Computed values

Compound  Space group  Theory  Remark  Conduction-band effective mass [mₑ]
NaLaTi2O6 (sodium lanthanum titanate)  R3, #146  DFT (PBEsol)  doubtful  0.88
Hf3PtS3Se5  P3m1  vdW-DF2  -  0.67
Na2ZnSnTe4  I-4  HSE06 hybrid DFT  -  0.26
BiSAt  P21/m, #11  r²SCAN+rVV10  -  0.24
Li2ZnSnSe2Te2  C2, #5  r²SCAN+rVV10  doubtful  0.18
Au2ZnSiSe2Te2  C2, #5  PBEsol+D3  doubtful  0.37
Al3NP2  Imm2, #44  DFT (PBEsol)  doubtful: the gap is so narrow that the bands may be inverted  0.34
LiICl2  P63/mmc, #194  r2SCAN meta-GGA  -  0.55
ordered Ba0.5Ca0.5O  P63/mmc, #194  N12  -  0.73
Ca4BiSeSI  I-4m2, #119  DFT-LDA  -  0.25
SnPb4S2Te3  Cm, #8  DFT (PBEsol)  doubtful: the gap is so narrow that the bands may be inverted  0.11
ordered AlAs0.2Sb0.8  Cm, #8  HSE06 hybrid DFT  -  0.33
In3Ga2AlP2As4  P1, #1  DFT-LDA  -  0.05
NaLiTe  P4/nmm, #129  r2SCAN meta-GGA  -  0.46
Rb2K2BeP2  R3m, #160  r2SCAN meta-GGA  -  0.32
Li2SnI4  C2/m, #12  r2SCAN meta-GGA  -  0.45
LuYTa2O8  P2, #3  r²SCAN+rVV10  -  1.80
ordered Pb2Hg0.5Zn0.5Te3  P3m1, #156  r2SCAN meta-GGA  -  0.43
CaGa2S3Se  P1, #1  r²SCAN+rVV10  -  0.35
YCuOS  R-3m  GAM  doubtful  0.37
HfSn4S6Se4  P3m1  rVV10  -  0.43
Rb2KIrO6  Fm-3m, #225  r2SCAN meta-GGA  -  1.22
Cd6S5Se  P31m  mBEEF  -  0.17
Li6PO5I  F-43m, #216  DFT (PBEsol)  -  0.51
AuBC4N4  P-43m  r2SCAN meta-GGA  doubtful  2.40
ordered AgGa0.5Al0.5S2  I-4, #82  DFT (PBEsol)  -  0.18
CdAl2SeTe3  P1, #1  DFT-LDA  -  0.16
B5As2P3  R3m, #160  DFT (PBEsol)  -  0.32
SrPbZn2O2S2  P3m1, #156  mBEEF  -  0.33
Ca3SnTe4  Pm-3m, #221  DFT-LDA  -  0.08
CsNO2 (cesium nitrite)  Imm2, #44  r²SCAN+D3(BJ)  doubtful  3.83
PbLa2SnO6  R3, #146  r²SCAN+rVV10  -  1.68